Simulation summary

- a-InGaZnO4 with OH coverage of 6.9 nm⁻², surface O atom (bonded to Zn and Ga, and to O of the adsorbate; 0.6 Å below the adsorbate-free surface's top heavy atom) beside intact adsorbed O3, adsorbed at a surface density of 0.86 × 10¹⁴ per cm²: PBEsol ΔSCF on r²SCAN+rVV10 geometries (remark: its lab check passed, but had no case like this; one small patch, and a learned potential made the glass; the surface is metastable, as it has a lower form; a bond of the surface opens; less sure, as electrons probably drifted into a level that the hole pulls down) O 1s core-level binding energy (CLBE, from the surface's pre-adsorption vacuum level, aligned to one measured peak) 536.86 eV, O 1s chemical shift referenced to the substrate's own O 1s line 2.22 eV
- monoclinic HfO2(001) between TiN(111) electrodes, O atom (bonded to 2 Hf at 1.99 to 2.00 Å and 1 Ti at 2.04 Å; 2.1 Å into the monoclinic HfO2(001) from the electrode's outer plane) in a stack: r²SCAN ΔSCF (remark: atoms' shifts narrowly missed their lab check; one small model of the interface; the oxide's binding energies are probably too high) O 1s binding energy relative to the Fermi level, calibrated to one measured line 531.00 eV
- hydroxylated α-Al2O3(0001) termination with 15.3 μ-OH/nm², surface O atom (bonded to Al, and to Ti of the adsorbate; accepting an H bond from O; 0.2 Å above the adsorbate-free surface's top heavy atom) beside the adsorbed product of the step O-H* + O-TiCl3* → (O)2TiCl2* + HCl (earlier: TiCl4 binds at O-H and loses Cl as HCl), adsorbed at a surface density of 0.73 × 10¹⁴ per cm²: HSE06 ΔSCF on r²SCAN+rVV10 geometries (remark: its lab check passed, but had no case like this; the product may have lower forms) O 1s core-level binding energy (CLBE, from the surface's pre-adsorption vacuum level, aligned to one measured peak) 534.42 eV, O 1s chemical shift referenced to the substrate's own O 1s line 0.26 eV
- O(2×2)/Ru(0001) surface with hcp-site O at 1/4 ML coverage, O atom (bonded to C, and to Ru of the surface) of intact adsorbed EtCOOH, adsorbed at a surface density of 0.99 × 10¹⁴ per cm²: RPBE ΔSCF on r²SCAN+rVV10 geometries (remark: its lab check passed, but had no case like this) O 1s binding energy (referenced to the Fermi level, calibrated to one measured line) 532.03 eV
- bare Si0.5Ge0.5(100), with buckled dimers (p(2×2)), O atom (bonded to C, and to Si of the surface) of intact adsorbed hexafluoroacetylacetone (enol), coverage 0.82 per nm²: PBEsol ΔSCF on r²SCAN+rVV10 geometries (remark: its lab check passed, but had no case like this; one random arrangement of the alloy) O 1s core-level binding energy (CLBE, from the surface's pre-adsorption vacuum level, aligned to one measured peak) 537.32 eV
- α-cristobalite SiO2 (101) with silanol number α_OH = 4.9 nm⁻² (single silanols), surface O atom (bonded to Si, and to Al of the adsorbate; 0.3 Å below the adsorbate-free surface's top heavy atom) beside the adsorbed product of the step O-SiMe3* + Al2Me6 → O-Al2Me5* + SiMe4 (earlier: SiMe3(NMe2) binds at O-H and loses NMe2 as HNMe2), adsorbed at a surface density of 0.61 × 10¹⁴ per cm²: r²SCAN ΔSCF on r²SCAN+rVV10 geometries (remark: its lab check passed, but had no case like this; the product may have lower forms) O 1s core-level binding energy (CLBE, from the surface's pre-adsorption vacuum level, aligned to one measured peak) 536.65 eV, O 1s chemical shift referenced to the substrate's own O 1s line -1.32 eV, initial-state term of ΔE_B(O 1s) relative to the substrate line -1.05 eV, final-state (screening) contribution to the O 1s binding energy shift from the substrate line -0.27 eV
- bare, unpassivated (-111) surface of the monoclinic polymorph of HfO2, O atom (bonded to C, and to Hf of the surface; one of 2 alike) of intact adsorbed CO2, adsorbed at a surface density of 0.76 × 10¹⁴ per cm²: r²SCAN ΔSCF on r²SCAN+rVV10 geometries (remark: its lab check passed, but had no case like this) O 1s core-level binding energy (CLBE, from the surface's pre-adsorption vacuum level, aligned to one measured peak) 536.73 eV, O 1s chemical shift referenced to the substrate's own O 1s line 1.24 eV, initial-state term of ΔE_B(O 1s) relative to the substrate line 0.17 eV, final-state (screening) contribution to the O 1s binding energy shift from the substrate line 1.07 eV
- SiO2 film on the Si(110) substrate, mean line of the regular O atoms inside the amorphous SiO2 in a stack: r²SCAN ΔSCF on HSE06 geometries (remark: one small model of the interface) O 1s core-level binding energy referenced to the Si VBM, calibrated against one measured line 532.38 eV
- bare RuAl(110), O atom (in CO; bonded to C) of reacted Mo(CO)6 (split into C5MoO5 (on Al and Ru) and CO (on Al and Ru)), coverage 1.00 per nm²: PBEsol ΔSCF on r²SCAN+rVV10 geometries (remark: its lab check passed, but had no case like this; other products may be lower) O 1s binding energy (referenced to the Fermi level, calibrated to one measured line) 530.86 eV
- clean C54 TiSi2(001) surface, O atom (bonded to 2 H, and to Ti of the surface) of intact adsorbed H2O, adsorbed at a surface density of 0.64 × 10¹⁴ per cm²: RPBE ΔSCF on r²SCAN+rVV10 geometries (remark: its lab check passed, but had no case like this; the thin slab distorts; the surface is metastable, as it has a lower form) O 1s binding energy (referenced to the Fermi level, calibrated to one measured line) 534.15 eV
- Ir(111)-(2×2)-O (θ = 1/4, fcc sites), surface O atom (bonded to H, and to Si of the adsorbate; 2.0 Å above the adsorbate-free surface's top heavy atom) beside reacted SiH2Cl2 (split into ClHSi (on Ir and O), OH (with O from the slab, with no bond to the surface) and Cl (on Ir)), adsorbed at a surface density of 0.98 × 10¹⁴ per cm²: PBEsol ΔSCF on r²SCAN+rVV10 geometries (remark: its lab check passed, but had no case like this; other products may be lower) O 1s binding energy (referenced to the Fermi level, calibrated to one measured line) 531.26 eV
- adsorbate-free Rh (111) facet, O atom (bonded to H and C, and to Rh of the surface; donating an H bond to O) of intact adsorbed acetylacetone (enol), adsorbed at a surface density of 1.01 × 10¹⁴ per cm²: RPBE ΔSCF on r²SCAN+rVV10 geometries (remark: its lab check passed, but had no case like this) O 1s binding energy (referenced to the Fermi level, calibrated to one measured line) 532.18 eV
- pristine TiN (100) facet, O atom (bonded to Ti of the surface; one of 3 alike) of reacted O3 (split into 3 × O (on Ti)), adsorbed at a surface density of 0.86 × 10¹⁴ per cm²: RPBE ΔSCF on r²SCAN+rVV10 geometries (remark: its lab check passed, but had no case like this; other products may be lower) O 1s binding energy (referenced to the Fermi level, calibrated to one measured line) 528.72 eV
- pristine NiAl (110) facet, O atom (bonded to C; one of 4 alike) of intact adsorbed Mo(CO)6, adsorbed at a surface density of 1.08 × 10¹⁴ per cm²: RPBE ΔSCF on r²SCAN+rVV10 geometries (remark: its lab check passed, but had no case like this; at best metastable, as a reacted form is lower) O 1s binding energy (referenced to the Fermi level, calibrated to one measured line) 532.66 eV
- metal-insulator-metal stack of monoclinic (010) ZrO2 with (001) TiN electrodes and an additional oxygen dose of 5.5 × 10¹⁴ atoms/cm², O atom (bonded to 4 Zr at 2.16 to 2.46 Å; 2.8 Å from the defect's centre; 4.4 Å into the monoclinic ZrO2(010) from the electrode's outer plane) at Cl on O's site (2.1 Å into the monoclinic ZrO2(010) from the electrode's outer plane) in a stack: LAK ΔSCF on r²SCAN geometries (remark: atoms' shifts narrowly missed their lab check; one small model of the interface; the oxide's binding energies are probably too high) O 1s binding energy relative to the Fermi level, calibrated to one measured line 530.51 eV
- HfO2/SiO2/Si(001) stack with La doping in the dielectric, mean line of the regular O atoms inside the amorphous SiO2 on the channel's lower face in a stack: PBEsol ΔSCF on HSE06 geometries (remark: one small model of the interface; includes this model's interface dipole) O 1s core-level binding energy referenced to the Si VBM, calibrated against one measured line 532.37 eV